{"compound": "SnPbTi2O6", "space_group": "I4mm", "method": "mBJ", "remark": "doubtful", "mean electron mass [m_e]": 1.36}
{"compound": "MgZn7SeTe7", "space_group": "Pmm2", "method": "optPBE-vdW", "mean electron mass [m_e]": 0.09}
{"compound": "Ba4Si3GeN8", "space_group": "P-4", "method": "DFT-PBEsol", "mean electron mass [m_e]": 1.17}
{"compound": "Ba2Hf3O8", "space_group": "C2/m", "method": "OFR2", "mean electron mass [m_e]": 0.69}
{"compound": "RbMgSbBr6", "space_group": "P312", "method": "DFT-PBEsol", "remark": "doubtful", "mean electron mass [m_e]": 0.93}
{"compound": "GaB3N3P", "space_group": "P3m1", "method": "DFT-PBEsol", "mean electron mass [m_e]": 0.48}
{"compound": "NaSbSe2", "space_group": "C2/m", "method": "LAK", "mean electron mass [m_e]": 0.22}
{"compound": "Mg2MoWN4", "space_group": "C2/m", "method": "DFT (r2SCAN)", "mean electron mass [m_e]": 0.61}
{"compound": "Li4Mg4Bi3As", "space_group": "P-43m", "method": "PBEsol+D3", "mean electron mass [m_e]": 0.07}
{"compound": "MgS", "space_group": "Cm", "method": "MS1", "mean electron mass [m_e]": 0.29}
{"compound": "CsMnInCl6", "space_group": "P312", "method": "optB88-vdW", "mean electron mass [m_e]": 1.30}
{"compound": "HfZrS3Se", "space_group": "C2/m", "system": "sheet, 1 layer", "method": "HSEsol", "mean electron mass [m_e]": 0.38}
{"compound": "RbNaZnS2", "space_group": "C2/c", "method": "SOGGA", "mean electron mass [m_e]": 0.26}
{"compound": "Sb2SSe2", "space_group": "R3m", "system": "sheet, 3 layers", "method": "HSE06+D3", "mean electron mass [m_e]": 0.13}
{"compound": "Cs2Rb2K4Pd3PtTe8", "space_group": "P1", "method": "hybrid DFT (HSE06)", "remark": "doubtful", "mean electron mass [m_e]": 0.46}
{"compound": "RhBr3", "space_group": "C2/m", "method": "r2SCAN+D3(BJ)", "mean electron mass [m_e]": 1.08}
{"compound": "CsScS2", "space_group": "R3m", "method": "hybrid DFT (HSE06)", "mean electron mass [m_e]": 0.56}
{"compound": "ordered GeTe0.25Se0.75", "space_group": "R-3m", "method": "hybrid DFT (HSE06)", "remark": "doubtful: the gap is so narrow that the bands may be inverted", "mean electron mass [m_e]": 0.24}
{"compound": "SrInAlTe4", "space_group": "P4/nbm", "method": "r2SCAN+rVV10", "mean electron mass [m_e]": 0.24}
{"compound": "Mg2GeO4", "space_group": "Fddd", "method": "HISS", "mean electron mass [m_e]": 0.38}
{"compound": "In2Si2O7", "space_group": "Fd-3m", "method": "DFT-PBEsol", "mean electron mass [m_e]": 0.27}
{"compound": "Zr2Ni2InSb", "space_group": "I-42d", "method": "DFT (r2SCAN)", "remark": "doubtful", "mean electron mass [m_e]": 0.55}
{"compound": "Pd2SnPbF12", "space_group": "R-3m", "method": "DFT-PBEsol", "mean electron mass [m_e]": 0.59}
{"compound": "SbBO3", "space_group": "P-1", "system": "sheet, 2 layers", "method": "HSE06+D3(BJ)", "mean electron mass [m_e]": 1.19}
{"compound": "GaAlSeS", "space_group": "P3m1", "system": "sheet, 2 layers", "method": "HSE06+D3", "mean electron mass [m_e]": 0.54}
{"compound": "Cs2SnCl2At2", "space_group": "I4/mmm", "method": "TM", "mean electron mass [m_e]": 0.30}
{"compound": "KLiZnTe2", "space_group": "C2/m", "method": "DFT-PBEsol", "mean electron mass [m_e]": 0.18}
{"compound": "AlAsSiS", "space_group": "P3m1", "system": "sheet, 1 layer", "method": "DFT (LDA)", "mean electron mass [m_e]": 0.58}
{"compound": "HfSn4S9Se", "space_group": "Cm", "system": "sheet, 2 layers", "method": "rVV10", "mean electron mass [m_e]": 0.72}
{"compound": "Na2TlPS4", "space_group": "I-42m", "method": "r2SCAN+rVV10", "mean electron mass [m_e]": 1.60}
{"compound": "LaAgF4", "space_group": "P4/mmm", "method": "SG4", "mean electron mass [m_e]": 0.60}
{"compound": "Ba2SrCaO4", "space_group": "P4/mmm", "method": "LDA (VWN)", "mean electron mass [m_e]": 0.53}